First-principles data

Cu$_5$Pt (space group P2/m) by EAM (force field) -> lowest zone-center optical phonon frequency (negative if imaginary) 76.00 cm^-1
C$_{26}$H$_{16}$O$_2$ (space group P2$_1$/c), pressurized to 1 GPa by rVV10 -> electron effective mass m* 1.22 m₀
NiLaO$_6$Cl (space group P312) by LDA+U (remark: not the ground state) -> maximum local spin moment 1.726 μ_B
Ga$_4$AuAg$_2$Sr (space group I4/mmm), uniaxial [001] strain of +3.6%, laterally clamped by PET-OMat-S (machine-learned potential) (remark: doubtful: it relaxed to a cell whose proportions differ from the given one's by over 8%) -> elastic strain energy 5.695 meV per atom, uniaxial stress (tension positive) 2.167 GPa
MnScGe (space group P-62m) by hybrid DFT (HSE06) -> net magnetization 1.30 μ_B/atom
CrMoSi2C4 (space group P3m1) by PET-OMat-S (machine-learned potential) (remark: without LO-TO splitting) -> ω$_{max}$(Γ) 776 cm^-1
Ga$_2$Ag$_2$ScSr (space group P-3m1) by DFT (r2SCAN) -> bulk modulus K 62 GPa
GaY$_2$CaO (space group P4/mmm) by DFT (r2SCAN) -> calculated band gap E$_g$ 0.00 eV
C$_8$H$_8$N$_2$O$_2$ (space group C2/c), pressurized to 4.5 GPa by rVV10 -> lowest zone-center optical phonon frequency (negative if imaginary) 98.00 cm^-1
Mg2YAsO6 (space group R3), R3 order with 46% unlike pairs by AM05 -> calculated band gap E$_g$ 3.73 eV
V3ZrS8 (space group R-3m), on the lattice of Hf3ZrS8 by r2SCAN+D3(BJ) -> mean nearest-neighbour (NN) spacing 2.454 Å, mean distance d$_{avg}$ of the 6 nearest atoms from the V site 2.445 Å
GaAlSe2 (space group P-6m2) by PET-OMAD-S+D3(BJ) (machine-learned potential) -> volume 23.1 A^3/atom
VZr$_2$S$_4$Se$_2$ (space group P3m1), pressurized to 6 GPa by HSE06+D3(BJ) -> net magnetization 0.11 μ_B/atom
HgLiNaTe$_2$ (space group I-4m2) by MS0 -> volume 28.6 A^3/atom
ScRhGe (space group P-62m), -0.8% uniaxial strain along [11-20] by vdW-DF2 -> D(E) averaged from about 0.2 eV below to about 0.2 eV above E$_F$ 0.410 states/eV per atom
FePbC$_2$O$_6$ (space group R-3m) by DFT (r2SCAN) -> lattice parameter a 5.009 Å, cell parameter along the c axis 16.36 Å, ρ 5.367 g/cm³, mean nearest-neighbour (NN) spacing 1.525 Å
Mg$_4$CaSrO$_6$ (space group C2/m), +1% isotropic strain within the (001) plane by DFT (r2SCAN) -> elastic strain energy 1.931 meV per atom, average in-plane stress (tensile positive) 2.835 GPa
Sn$_2$TiZrSe$_2$ (space group P4mm) by DFT (r2SCAN) -> formation enthalpy -0.77 eV per atom
rhombohedral phosphorus, -0.5% strain applied along the [1-100] axis by r2SCAN+D3(BJ) -> D(E) averaged from about 0.2 eV below to about 0.2 eV above E$_F$ 0.154 states/eV per atom, ⟨v$_F$⟩ 6.581 10⁵ m/s, elastic strain energy 0.211 meV per atom, uniaxial stress (tension positive) -0.783 GPa
CdAg$_2$SiSe$_2$Te$_2$ (space group Pm) by DFT-PBEsol -> energy relative to the ordered Fmm2 structure -1.358 meV per atom
La3BiSe2 (space group P-3m1) by DFT (r2SCAN) -> volume 31.1 A^3/atom
HfCu$_2$Ba$_2$S$_5$ (space group C2/m) by DFT-PBEsol -> lowest zone-center optical phonon frequency (negative if imaginary) 52.66 cm^-1
AgNi3Cu2 (space group P-3m1) by r2SCAN+rVV10 -> D(E) averaged from about 0.4 eV below to about 0.4 eV above E$_F$ 0.896 states/eV per atom, spin polarisation in the vicinity of the Fermi level -58.50 %, maximum local spin moment 0.526 μ_B
Ga5As2Sb3 (space group I-4m2), +2.4% uniaxial strain along [110], other dimensions held by hybrid DFT (HSE06) -> calculated smallest valence-to-conduction band gap at the same k-point 0.553 eV, elastic strain energy 4.159 meV per atom, uniaxial stress (tension positive) 2.293 GPa
ZnAg$_3$YLa (space group Cm) by SevenNet-l3i5 (machine-learned potential) -> volume 23.2 A^3/atom
SnAgCa$_4$N$_2$ (space group Amm2), -1.2% strain applied along the [001] axis by DFT (r2SCAN) -> lattice parameter a 4.977 Å, cell length b 3.554 Å, cell parameter along the c axis 19.18 Å, ρ 4.061 g/cm³, mean nearest-neighbour (NN) spacing 2.486 Å, minimum distance from Ca to its nearest neighbors 2.375 Å
Bi$_2$Sb$_2$STe$_5$ (space group R3m), uniaxial [11-20] strain of +2%, laterally clamped by rev-vdW-DF2 -> calculated smallest valence-to-conduction band gap at the same k-point 0.262 eV
Rh$_3$Mn$_2$Sb (space group P-3m1), -1.5% isotropic strain within the (0001) plane by DFT-PBEsol -> lattice strain Δd/d$_0$ of the (0001) planes 1.323 %
In$_3$AlRh$_2$Cu$_2$Fe$_4$Hf$_4$ (space group Fmm2), +1% isotropic strain within the (001) plane by vdW-DF2 (remark: doubtful) -> net magnetization 0.06 μ_B/atom
NbAu5 (space group Cmmm), +2% biaxial strain in the (001) plane, other dimensions held by DFT (r2SCAN) -> D(E) averaged from about 0.2 eV below to about 0.2 eV above E$_F$ 0.796 states/eV per atom, elastic strain energy 13.36 meV per atom, average in-plane stress (tensile positive) 5.713 GPa
LaNiRhSn2 (space group P4/nmm), -1.5% biaxial strain in the (001) plane by MS1 (remark: doubtful) -> D(E) averaged from about 0.2 eV below to about 0.2 eV above E$_F$ 0.443 states/eV per atom
Al$_4$Fe$_3$Mn (space group P4/mmm) by DFT (LDA) -> lowest zone-center optical phonon frequency (negative if imaginary) 138.2 cm^-1